{"compound": "Tl2NiAsF6", "space_group": "P-1", "method": "r2SCAN+U", "mean Bader atomic volume of thallium [Å3]": 27.0, "mean Bader atomic volume of nickel [Å3]": 8.8, "mean Bader atomic volume of arsenic [Å3]": 18.3, "mean Bader atomic volume of fluorine [Å3]": 13.8}
{"compound": "CeSc2Br6 (cerium scandium bromide)", "space_group": "C2/m", "method": "r2SCAN+rVV10", "bromine 4p occupation number per atom": 5.3, "bromine 4p band centre (filled states only, valence band top at zero) [eV]": -4.87}
{"compound": "AcPaMo2O8 (actinium protactinium molybdenum oxide)", "space_group": "I-4", "method": "HSE06", "magnitude of the largest Mo magnetic moment within atomic spheres [Bohr magnetons]": 1.03, "magnitude of the largest Pa magnetic moment within atomic spheres [Bohr magnetons]": 0.14}
{"compound": "C8H20N2O9", "space_group": "C2/c", "method": "HSE06", "theoretical lowest direct bandgap [eV]": 5.33, "theoretical band gap including spin-orbit coupling [eV]": 5.20}
{"compound": "intermetallic La4AuSn8", "space_group": "Pmm2", "method": "r2SCAN", "maximum ρλ over the transport axes [×10⁻¹⁶ Ω m²]": 135}
{"compound": "intermetallic Ti4PdCu", "space_group": "P4/mmm", "method": "r2SCAN", "volume-normalized absorption cross section of a small nanosphere in water (400–700 nm) [μm²/μm³]": 15, "volume-normalized absorption cross section of a small nanosphere in water (700–1350 nm) [μm²/μm³]": 3.9}
{"compound": "SrAsP2", "space_group": "C2/m", "method": "r2SCAN", "Sr 4d partial density of states at the Fermi level per eV per Sr atom": 0.005, "As 4s partial density of states at the Fermi level per eV per As atom": 0.002, "As 4p partial density of states at the Fermi level per eV per As atom": 0.009, "P 3p partial density of states at the Fermi level per eV per P atom": 0.039}
{"compound": "intermetallic ZrPdAgIn", "space_group": "F-43m", "method": "r2SCAN", "DOS(EF) [per eV per atom]": 0.37}
{"compound": "FrCeZnTe3", "space_group": "Cmcm", "method": "HSE06", "theoretical bandgap energy [eV]": 2.29}
{"compound": "C9H11N3S2", "space_group": "P-1", "method": "r2SCAN+rVV10 shifted to the HSE06 gap", "refractive index at 589 nm in a direction 15° from the b axis": 1.61, "index of refraction at 23° to the a-axis for a wavelength of 589 nm": 1.99, "589 nm index of refraction with vibration direction nearly normal to (001)": 2.48}
{"compound": "intermetallic La12Co6Zn", "space_group": "Im-3", "method": "r2SCAN", "magnitude of the Co quadrupole coupling constant [MHz]": 33.4, "highest Co NQR frequency [MHz]": 7.15, "Vzz at the Zn nucleus [×10²¹ V/m²]": -0.20, "quadrupole asymmetry parameter for zinc": 0.14, "magnitude of the Zn quadrupole coupling constant [MHz]": 0.599, "highest Zn NQR frequency [MHz]": 0.179}
{"compound": "intermetallic La4Mg3Rh2", "space_group": "P2/m", "method": "r2SCAN", "C11 [GPa]": 54.7, "C12 [GPa]": 32.9, "C13 [GPa]": 30.0, "C22 [GPa]": 73.9, "C23 [GPa]": 33.4, "C33 [GPa]": 57.2}
{"compound": "Y2AgAu3Al4", "space_group": "P-4m2", "method": "r2SCAN", "wavelength of the reflectance dip [nm]": 390, "reflectivity at the dip wavelength [%]": 39}
{"compound": "Ra3TcO6 (radium technetium oxide)", "space_group": "C2/m", "method": "HSE06", "theoretical lowest direct bandgap [eV]": 1.34}
{"compound": "KTlCu2Br4 (potassium thallium copper bromide)", "space_group": "I222", "method": "r2SCAN+rVV10", "theoretical bandgap energy [eV]": 2.51}
{"compound": "NbCu2NdSr2O8", "space_group": "I4/mcm", "method": "r2SCAN shifted to the HSE06 gap", "no(589 nm)": 2.49, "index of refraction along c at a wavelength of 589 nm": 2.14}
{"compound": "SnTaSe4 (tin tantalum selenide)", "space_group": "C2/m", "method": "r2SCAN+rVV10", "bulk modulus K [GPa]": 34}
{"compound": "CaAu2Si (calcium gold silicide)", "space_group": "Cmcm", "method": "r2SCAN", "free-carrier plasma frequency [eV]": 3.86, "Fermi velocity vF (rms) [×10⁵ m/s]": 6.41, "interconnect figure of merit ρλ [×10⁻¹⁶ Ω m²]": 22.4, "minimum unscreened plasma frequency [eV]": 3.69, "Drude plasma energy (maximum over directions) [eV]": 4.14, "ρλ along the most favorable axis [×10⁻¹⁶ Ω m²]": 18.0}
{"compound": "TlRa2Ca3Cu4O11", "space_group": "Pmm2", "method": "r2SCAN", "magnetization M [μB/atom]": 0.00}
{"compound": "C2H5O3Re", "space_group": "P21/c", "method": "r2SCAN+rVV10", "Vzz at the Re nucleus [×10²¹ V/m²]": 16.8, "quadrupole asymmetry parameter for rhenium": 0.29, "magnitude of the Re quadrupole coupling constant [MHz]": 789, "highest Re NQR frequency [MHz]": 233}
{"compound": "MgMnTiP3O12", "space_group": "Cc", "method": "r2SCAN+U", "C44 [GPa]": 53.4, "C55 [GPa]": 39.7, "C66 [GPa]": 45.3, "C15 [GPa]": -8.6, "C25 [GPa]": 16.1, "C35 [GPa]": 30.8}
{"compound": "intermetallic Ta2AgAl3", "space_group": "P63/mmc", "method": "r2SCAN", "tantalum 5d occupation number per atom": 4.2, "band center ε_5d − EF of occupied Ta states [eV]": -1.98, "silver 4d occupation number per atom": 9.6, "band center ε_4d − EF of occupied Ag states [eV]": -6.54, "aluminum 3p occupation number per atom": 2.4, "band center ε_3p − EF of occupied Al states [eV]": -4.08}
{"compound": "intermetallic Sr2Ag6Zn3", "space_group": "R-3c", "method": "r2SCAN", "volume-normalized absorption cross section of a small nanosphere in water (400–700 nm) [μm²/μm³]": 25, "volume-normalized absorption cross section of a small nanosphere in water (700–1350 nm) [μm²/μm³]": 4.1}
{"compound": "Sc2Mg2Ni", "space_group": "I4/mmm", "method": "r2SCAN", "average QTAIM charge of Sc [e]": 1.28, "average QTAIM charge of Mg [e]": -0.22, "average QTAIM charge of Ni [e]": -2.13}